| Compound | Case | Theory | Remark | Zr 3d5/2 core-level shift with respect to the substrate line [eV] |
|---|---|---|---|---|
| bare monoclinic ZrO2(-111) | surface Zr atom (bonded to 6 O, and to N of the adsorbate; 0.9 Å below the adsorbate-free surface's top heavy atom; one of 3 alike) beside reacted Zr(NMe2)4 (split into C6H18N3Zr (on O and Zr) and C2H6N (on Zr)), coverage 0.75 per nm² | PBEsol ΔSCF on r²SCAN+rVV10 geometries | its lab check passed, but had no case like this; other products may be lower; less sure for a transition metal in a compound | -0.17 |